Calculated properties

The reaction PH3(g) + CH3* → PH2* + CH4(g) (exchange with a surface group; the molecule's H atom bonds to the surface group's C atom, and the rest of the molecule stays on the surface) at a surface In atom on otherwise uncovered (110) surface of InSb (co-adsorbed H on an adjacent Sb, slab supercell with 1.80 nm² surface area per side) was studied in r2SCAN+rVV10, where its zero-point correction to the activation barrier (from the adsorbed state) equals -0.08 eV, its zero-point correction to the transition-state energy (relative to the separated reactants) equals -0.02 eV, its zero-point correction to the adsorption energy before reaction equals 0.06 eV and its zero-point correction to the reaction energy (from the separated reactants to the separated products) equals 0.06 eV.

The reaction O-H* + GeCl4 + H2O → O-GeCl3* + HCl + H2O (first ligand exchange) on α-cristobalite SiO2(101) slab with 4.9 single Si–OH groups per square nanometer of surface (1.63 nm² surface cell) was studied in r2SCAN+rVV10, where its zero-point correction to the activation barrier (from the adsorbed state) equals -0.08 eV, its zero-point correction to the transition-state energy (relative to the separated reactants) equals 0.04 eV, its zero-point correction to the co-adsorption energy of both molecules before reaction equals 0.13 eV and its zero-point correction to the reaction energy (from the separated reactants to the separated products) equals -0.11 eV.

The etch step NF3(g) → F (on 2 Zn) + NF2 (on 1 O) (NF3 breaking its N-F bond) on InGaZnO4 (amorphous, clean surface) (1.16 nm² supercell) was studied in r2SCAN+rVV10 (remark: one patch of a glass that a learned potential made), where its zero-point correction to the activation barrier (from the adsorbed state) equals -0.03 eV, its zero-point correction to the transition-state energy (relative to the separated reactants) equals 0.00 eV, its zero-point correction to the adsorption energy before reaction equals 0.03 eV and its zero-point correction to the reaction energy (from the separated reactants to the product) equals 0.02 eV.

Within r2SCAN+rVV10, the etch step (*Si)Si(OH)3 + H2O(g) + NH3(g) → *SiH + NH3(g) + Si(OH)4(g) (H2O breaking the last Si-Si back bond, with NH3 as the proton's relay; once the site has reacted with 2 H2O) on Si(110), with one H on each top Si atom (1.25 nm² cell) (remark: the saddle covers only a later part of the step) is found to have a zero-point correction to the activation barrier (from the start of the path) of 0.06 eV and a zero-point correction to the transition-state energy (relative to the separated reactants) of 0.25 eV.

The reaction CH3* + H* → CH2* + H2(g) (elimination from an adsorbed fragment; the group's H leaves with the other site's H) at two bonded surface atoms (Si-CH3 and C-H) on otherwise H-capped (11-20) surface of the 4H polytype of SiC (1.07 nm² surface cell) was studied in r2SCAN+rVV10, where its zero-point correction to the activation barrier equals -0.32 eV.

Within r2SCAN+rVV10, the etch step F2(g) → F (on a further Ge and a further Ge) + F (on the site's neighbour Ge), with the surface's Ge-Ge parted (the first reaction of F2 near the Ge-Ge back bond of (*Ge)2(*GeF)GeF) on Ge(100)(2×1) with two F atoms per dimer (one on each Ge) (1.28 nm² supercell) is found to have a zero-point correction to the activation barrier (from the adsorbed state) of -0.02 eV, a zero-point correction to the transition-state energy (relative to the separated reactants) of 0.00 eV, a zero-point correction to the adsorption energy before reaction of 0.03 eV and a zero-point correction to the reaction energy (from the separated reactants to the product) of 0.03 eV.

Within r2SCAN+rVV10, the reaction AsH3(g) → AsH2* + H* (dissociative adsorption) at the two atoms of one dimer (bare As and bare As) on clean c(4×4)β surface of AlAs(001) (middle dimer of its block, 1.28 nm² cell) is found to have a zero-point correction to the activation barrier (from the adsorbed state) of -0.06 eV, a zero-point correction to the transition-state energy (relative to the separated reactants) of -0.04 eV and a zero-point correction to the adsorption energy before reaction of 0.03 eV.

Within r2SCAN+rVV10, the reaction WCl5 → WCl4* + Cl* (dissociative adsorption) on clean platinum (111) surface (surface cell area 1.07 nm²) (remark: its electronic state is in doubt) is found to have a zero-point correction to the activation barrier (from the adsorbed state) of -0.01 eV, a zero-point correction to the transition-state energy (relative to the separated reactants) of 0.01 eV, a zero-point correction to the adsorption energy before reaction of 0.03 eV and a zero-point correction to the reaction energy (from the separated reactants to the product) of 0.02 eV.

The reaction H2 → H* + H* (dissociative adsorption) on bare β-Ga2O3(010) (surface cell area 1.37 nm²) was studied in r2SCAN+rVV10, where its zero-point correction to the activation barrier (from the adsorbed state) equals 0.01 eV, its zero-point correction to the transition-state energy (relative to the separated reactants) equals 0.13 eV and its zero-point correction to the adsorption energy before reaction equals 0.12 eV.

Within r2SCAN+rVV10, the reaction PH3(g) + CH3* → PH2* + CH4(g) (exchange with a surface group; the molecule's H atom bonds to the surface group's C atom, and the rest of the molecule stays on the surface) at a surface In atom at the trench's edge on otherwise clean InAs(001)-β2(2×4) (a neighbouring As bears H, 2.96 nm² cell) is found to have a zero-point correction to the activation barrier (from the adsorbed state) of -0.09 eV, a zero-point correction to the transition-state energy (relative to the separated reactants) of -0.02 eV, a zero-point correction to the adsorption energy before reaction of 0.07 eV and a zero-point correction to the reaction energy (from the separated reactants to the separated products) of 0.07 eV.

Within r2SCAN+rVV10, the reaction InMe3 → InMe2* + Me* (dissociative adsorption) on bare monoclinic WO3(001) (1.08 nm² cell) (remark: the saddle covers only a later part of the step) is found to have a zero-point correction to the activation barrier (from the start of the path) of -0.02 eV and a zero-point correction to the transition-state energy (relative to the separated reactants) of 0.04 eV.

Within r2SCAN+rVV10, the reaction Si2H6 → SiH3* + SiH3* (dissociative adsorption) on bare monoclinic HfO2(-111) (1.31 nm² surface cell) is found to have a zero-point correction to the activation barrier (from the adsorbed state) of -0.03 eV, a zero-point correction to the transition-state energy (relative to the separated reactants) of 0.05 eV, a zero-point correction to the adsorption energy before reaction of 0.08 eV and a zero-point correction to the reaction energy (from the separated reactants to the product) of 0.07 eV.

The reaction NH3(g) + CH3* → NH2* + CH4(g) (exchange with a surface group; the molecule's H atom bonds to the surface group's C atom, and the rest of the molecule stays on the surface) at a surface Ga atom on otherwise H-covered Al0.5Ga0.5N(0001) (H on three top atoms in four, a neighbouring Ga bears H, 1.02 nm² cell) was studied in r2SCAN+rVV10 (remark: one random arrangement of the alloy), where its zero-point correction to the activation barrier (from the adsorbed state) equals -0.17 eV, its zero-point correction to the transition-state energy (relative to the separated reactants) equals -0.03 eV, its zero-point correction to the adsorption energy before reaction equals 0.14 eV and its zero-point correction to the reaction energy (from the separated reactants to the separated products) equals 0.05 eV.

Within r2SCAN+rVV10, the reaction Ga(CH3)3(g) → Ga(CH3)2* + CH3* (dissociative adsorption; Ga(CH3)2 goes to the P atom and CH3 to the In atom) at two bonded surface atoms (bare In and bare P) on bare InP(111)A-(2×2) (surface cell area 1.80 nm²) is found to have a zero-point correction to the activation barrier (from the adsorbed state) of 0.02 eV, a zero-point correction to the transition-state energy (relative to the separated reactants) of 0.05 eV, a zero-point correction to the adsorption energy before reaction of 0.03 eV and a zero-point correction to the reaction energy (from the separated reactants to the product) of 0.05 eV.

The ligand transfer F* + HBr → Br* + HF, which hands Br to a top Ga atom (originally bonded to 5 F) on 5-fold site on the GaF3(01-12) surface (surface unit cell of 2.01 nm²) was studied in r2SCAN+rVV10 (remark: the saddle covers only a later part of the step), where its zero-point correction to the activation barrier (from the start of the path) equals 0.04 eV and its zero-point correction to the transition-state energy (relative to the separated reactants) equals 0.11 eV.

Within r2SCAN+rVV10, the reaction Ti(NMe2)4 → Ti(NMe2)3* + NMe2* (dissociative adsorption) on clean tantalum (110) surface (surface cell area 1.23 nm²) is found to have a zero-point correction to the activation barrier (from the adsorbed state) of 0.00 eV, a zero-point correction to the transition-state energy (relative to the separated reactants) of -0.06 eV, a zero-point correction to the adsorption energy before reaction of -0.07 eV and a zero-point correction to the reaction energy (from the separated reactants to the product) of -0.05 eV.

The ligand transfer F* + AlCl2(CH3) → Cl* + AlFCl(CH3), which hands Cl to a top Al atom (originally bonded to 2 O and 2 F) on fluorine-passivated α-Al2O3(0001) with 10.2 fluorine atoms per nm² (surface unit cell of 1.37 nm²) was studied in r2SCAN+rVV10 (remark: the starting site has a lower form), where its zero-point correction to the activation barrier (from the adsorbed state) equals -0.01 eV, its zero-point correction to the transition-state energy (relative to the separated reactants) equals 0.03 eV, its zero-point correction to the adsorption energy before reaction equals 0.03 eV and its zero-point correction to the reaction energy (from the separated reactants to the separated products) equals 0.00 eV.

The reaction H2S(g) → SH* + H* (dissociative adsorption; SH goes to the Ga atom and H to the P atom) at two bonded surface atoms (bare Ga and bare P) on clean GaP(110) (1.25 nm² cell) was studied in r2SCAN+rVV10, where its zero-point correction to the activation barrier (from the adsorbed state) equals -0.08 eV, its zero-point correction to the transition-state energy (relative to the separated reactants) equals -0.02 eV, its zero-point correction to the adsorption energy before reaction equals 0.06 eV and its zero-point correction to the reaction energy (from the separated reactants to the product) equals 0.06 eV.

The reaction CCTBA → CO* + C11H10Co2O5* (dissociative adsorption) on clean tungsten (110) surface (surface cell area 1.13 nm²) was studied in r2SCAN+rVV10 (remark: the saddle may be that of another motion), where its zero-point correction to the activation barrier (from the adsorbed state) equals -0.07 eV and its zero-point correction to the transition-state energy (relative to the separated reactants) equals -0.13 eV.

The ligand transfer O* + SiF4 → O-SiF3* + F*, which hands F to a top Y atom (originally bonded to 5 O) on clean Y2O3(111) surface of the bixbyite phase (surface unit cell of 1.94 nm²) was studied in r2SCAN+rVV10, where its zero-point correction to the activation barrier (from the adsorbed state) equals 0.00 eV, its zero-point correction to the transition-state energy (relative to the separated reactants) equals 0.02 eV and its zero-point correction to the adsorption energy before reaction equals 0.02 eV.

The reaction NH3(g) + H* → NH2* + H2(g) (exchange with a surface group; the molecule's H atom bonds to the surface group's H atom, and the rest of the molecule stays on the surface) at a surface In atom on otherwise clean InN(10-10) (1.61 nm² cell) was studied in r2SCAN+rVV10, where its zero-point correction to the activation barrier (from the adsorbed state) equals -0.13 eV, its zero-point correction to the transition-state energy (relative to the separated reactants) equals -0.03 eV, its zero-point correction to the adsorption energy before reaction equals 0.10 eV and its zero-point correction to the reaction energy (from the separated reactants to the separated products) equals -0.12 eV.

The reaction O-H* + Hf(NMe2)4 → O-Hf(NMe2)3* + HNMe2 (first ligand exchange) on OH- and H-covered GaAs(110), each outermost Ga bearing one OH and each outermost As one H (surface cell area 1.35 nm²) was studied in r2SCAN+rVV10 (remark: a more strongly bound state lies off this path), where its zero-point correction to the activation barrier (from the adsorbed state) equals -0.06 eV and its zero-point correction to the adsorption energy before reaction equals 0.02 eV.

Within r2SCAN+rVV10, the etch step (*N)2SiF2 + HF(g) + HF(g) → (*N)SiF3 + *NH + HF(g) (HF breaking the Si-N back bond, with a second HF as the proton's relay; once the site has reacted with 1 HF) on amorphous Si3N4 with 4.3 NH2 and 4.3 NH per nm² (at the Si that starts bonded to F at 1.59, F at 1.61, N at 1.73 and N at 1.75 Å, whose 1.73 Å bond breaks, 1.16 nm² cell) (remark: a proton is already shared or passed in the adsorbed state; one patch of a glass that a learned potential made; one site of one small amorphous model; the surface is metastable, as it has a lower form) is found to have a zero-point correction to the activation barrier (from the adsorbed state) of 0.02 eV and a zero-point correction to the co-adsorption energy of both molecules before reaction of 0.13 eV.

Within r2SCAN+rVV10, the etch step *SnBr + HBr(g) → *SnBr-Br + H (on 1 O) (HBr splitting its H-Br bond; once the site has reacted with 1 HBr) on bare rutile SnO2(110) (1.29 nm² cell) (remark: sensitive to the slab's thickness; the saddle covers only a later part of the step) is found to have a zero-point correction to the activation barrier (from the adsorbed state) of -0.03 eV and a zero-point correction to the transition-state energy (relative to the separated reactants) of 0.02 eV.